First-principles data

| formula | symmetry | case | functional | remark | result |
|---|---|---|---|---|---|
| scandium monosilicide (ScSi) | Cmcm, no. 63 | (021) surface plane, outer planes as cut: Sc/Sc/Si/Si at depths of 0.0/0.2/1.3/1.8 Å, axes: 4.0 × 9.9 × 3.7 Å | rev-vdW-DF2 | not checked against measurements | workfunction 3.44 eV |
| 4H-SiC | P63mc | In on Si's site, on the hexagonal site of Si, net spin 1 μB at charge 0 and 0 μB at charge -1 | r²SCAN | such values missed their lab check | reorganisation energy λ for q = 0, starting at the q = -1 equilibrium geometry 0.13 eV; Huang–Rhys factor S for relaxation in charge state 0 from the geometry of charge state -1 1.4; effective phonon energy ħΩ in charge state 0, along the 0/-1 configuration coordinate 56 meV; reorganisation energy λ for q = -1, starting at the q = 0 equilibrium geometry 0.15 eV; Huang–Rhys factor S for relaxation in charge state -1 from the geometry of charge state 0 1.6; effective phonon energy ħΩ in charge state -1, along the 0/-1 configuration coordinate 69 meV |
| gas-phase dissociative ionization e⁻ + MoCl2(NMe2) → MoCl2 + NMe2⁺ + 2 e⁻ | - | - | ωB97M-V//ωB97X-D3(BJ) | not checked against measurements; a ground state's spin is unsure; the ion is taken intact, though it has a lower isomer | reaction threshold energy from thermochemistry at 0 K 12.14 eV |
| Ce-alloyed polar Pca2₁ ZrO2 with Ce on 12.5% of cation sites | - | (111) film, ε_xx = ε_yy = -2%, single SQS cell (Zr28Ce4O64) | GGA-PBEsol | not checked against measurements | lattice parameter a 5.238 Å; cell length b 5.074 Å; lattice parameter c 5.112 Å |
| amorphous SiO2 with 4.1 OH per nm² | - | reaction O-[C3H9Si]* + HfCl4 → O-HfCl3* + [C3H9Si]Cl at a full inhibitor layer of (dimethylamino)trimethylsilane (bound by SiMe3(NMe2) + H* → SiC3H9* + C2H7N; 2.8 per nm²), 1.45 nm² cell | optB88-vdW//r²SCAN+rVV10 | not checked against measurements; one patch of a glass that a learned potential made; the slab has a lower form | ΔE_TS (vs. separated reactants) 0.80 eV; energy barrier with respect to the adsorbed state 1.46 eV; final-state energy with products adsorbed, relative to reactants at infinite separation -0.92 eV; reaction energy to the fully separated products, referenced to the separated reactants 0.00 eV |
| low-density amorphous structure of InGaZnO4 at 5.24 grams per cubic centimetre | - | O atom (bonded to 1 In, 1 Ga and 2 Zn at 1.87 to 2.38 Å), quenched, defect-free, sample ID 8 | LAK on r²SCAN geometries | such values missed their lab check; a learned potential made the glass | nuclear quadrupole coupling constant C_Q of ¹⁷O -3.03 MHz |
| surface-bound SiF4 on silicon-terminated NiSi2(111) | - | - | r²SCAN+rVV10//rev-vdW-DF2 | the same calculation in rev-vdW-DF2 missed its lab check on binding energies | harmonic Gibbs free energy of adsorption at 10 Pa and 200 °C 0.83 eV; harmonic Gibbs free energy of adsorption at 10 Pa and 300 °C 1.04 eV; harmonic Gibbs free energy of adsorption at 10 Pa and 400 °C 1.24 eV |
| bare W(110) | - | reaction Hf(NMe2)4 → C8H23HfN4* + H* (by C-H scission; Hf(NMe2)4 = tetrakis(dimethylamido)hafnium) at a full inhibitor layer of acetylacetone (enol) (bound by Hacac → C5H7O2* + ½ H2; 2.7 per nm²), less one molecule per cell,, 1.48 nm² cell, gas at 10 Pa | transition-state theory on r²SCAN+rVV10 | not checked against measurements; with estimated vibrations | activation energy of the reaction from the adsorbed state, from the local Arrhenius slope at 250 °C 0.21 eV; log10 of the attempt frequency for reaction from the adsorbed state in s⁻¹ at 250 °C 8.5; log10 k_fwd (k_fwd in s⁻¹, adsorbed reactant) at 250 °C 6.5; log k_b (base 10, backward reaction, s⁻¹) at 250 °C 3.4; log10 of the probability of reaction per gas-surface collision at 250 °C -4.8 |
| diamond (carbon) | - | point defect Y_C, zero net charge, N↑ − N↓ = 1 | r²SCAN + T-matrix and Boltzmann transport | this method missed its lab check; leaves out scattering by the defect's spin or reorientation; rough, as a distortion around the defect is nearly unstable | defect concentration at which κ_latt(300 K) is 10% below its defect-free value 1e+18 cm^-3; defect concentration at which κ_latt(300 K) is 50% below its defect-free value 1.2e+19 cm^-3 |
| amorphous indium zinc oxide with an atomic In:Zn ratio of 1:3 | - | Zn atom (bonded to 4 O; 2.81 Å from the defect) at an O vacancy (charge +2; the missing O was bonded to 3 In and 1 Zn; nearest metals In at 2.0 Å, In at 2.2 Å, In at 2.6 Å, Zn at 2.8 Å and Zn at 2.9 Å) | HSE06 on r²SCAN geometries | such values missed their lab check; a learned potential made the glass; includes a lasting rearrangement of the glass | QCC C_Q for Zn-67 13.2 MHz |
| the reaction CH2NH* → CH2N* + H* on Mo(110) | - | - | harmonic transition-state theory on r²SCAN+rVV10//rev-vdW-DF2 | the same calculation in rev-vdW-DF2 missed its lab check on barriers | log10 of the forward rate coefficient in s⁻¹ at 200 °C 2.9; log10 of the forward rate coefficient in s⁻¹ at 300 °C 4.8; log10 of the forward rate coefficient in s⁻¹ at 400 °C 6.1; log₁₀(k_−1/s⁻¹), reverse step, per site with θ = 1 for each reacting adsorbate, T = 300 °C -1.4; log10 of the reactive uptake coefficient per gas-surface collision at T = 300 °C 0.0 |
| pristine Mo(110) compared to a-SiO2 with a surface OH density of 4.1 per nm² | - | initial uptake of bis(ethylbenzene)molybdenum after the inhibitor 3-hexyne (100 Pa; a full layer wherever it stays), precursor pressure at the surface 10 Pa | transition-state theory on r²SCAN+rVV10 (no better than guessing on published processes) | this method missed its lab check on sticking probabilities; first steps on ideal surfaces, not a film's selectivity; one patch of a glass that a learned potential made; the limits are for a further step that takes 1 s or no time; the slab has a lower form; this approach missed its lab check on selectivity; uptake on Mo(110) is rough; uptake on SiO2 is rough | lower bound on log10(r_uptake on Mo(110) / r_uptake on SiO2) at 150 °C -12.8; lower bound on log10(r_uptake on Mo(110) / r_uptake on SiO2) at 250 °C -10.5; lower bound on log10(r_uptake on Mo(110) / r_uptake on SiO2) at 350 °C -8.8; upper bound on log10 of the uptake-rate ratio, Mo(110) to SiO2, at 150 °C -11.3; upper bound on log10 of the uptake-rate ratio, Mo(110) to SiO2, at 250 °C -6.6; upper bound on log10 of the uptake-rate ratio, Mo(110) to SiO2, at 350 °C -3.4 |
| a free-standing (011) film of 5 cation layers cut from polar orthorhombic (Pmn21) HfO2 | - | indexed on a 3.4 × 5.1 × 3.8 Å cell, at +1.5% biaxial strain, bare | one-shot HSE06 on r²SCAN+rVV10 orbitals and geometries | not checked against measurements; includes the effect of the field from its faces' net charge | surface excess energy per unit area, averaged over both sides and referenced to the equally strained crystal 1.211 J m-2; energy relative to the unstrained bulk monoclinic (P21/c) phase 486.3 meV per cation |
| reaction Ru(acac)2(CO)2* → Ru(CH3C(O)CC(CH3)O)(acac)(CO)2* + H* on Al-terminated RuAl(100) precovered with 1.9 acac per nm² | - | 1.61 nm² cell, acac: acetylacetonate | optB88-vdW//rev-vdW-DF2 | the same calculation in rev-vdW-DF2 missed its lab check on clean surfaces' barriers; the barrier may be too high, as the path starts above the reactants' lowest state | forward activation barrier from the adsorbed reactant 1.06 eV |
| ReAl12 | Im-3, no. 204 | crystal structure from r2SCAN | r²SCAN | - | mean Fermi velocity v_F 7.82 ×10⁵ m/s |
| dititanium nitride (Ti2N) | P42/mnm, no. 136 | vacancy-assisted Li migration, Ti-site substitutional–vacancy pair, vacancy also on the Ti site | PBEsol on r²SCAN geometries | the same calculation in r2SCAN missed its lab check | diffusion activation energy at constant vacancy concentration 2.04 eV |